* RhPt2Zn (space group C2/m): WC average DOS within approximately ±0.4 eV of the Fermi level 0.746 states/eV per atom